Calculated properties

With HSE06 + SOC, we obtain for Zn0.5625Cd0.4375Se/Zn0.8125Cd0.1875Se on Zn0.75Cd0.25Se(001) a band offset CBM(second layer) − CBM(first layer) of 0.221 eV, a band offset VBM(first layer) − VBM(second layer) of 0.0326 eV, a theoretical band gap Eg of the first layer of 1.79 eV and a theoretical band gap Eg of the second layer of 2.04 eV.

Calculations on a BaTiO3(100) [Amm2]/CaTe(100) [Fm-3m] stack with r2SCAN+rVV10 yield an interface separation energy of 0.668 J/m2, a shortest distance across the interface of 2.37 Å and an interfacial dipole shift of -0.310 eV.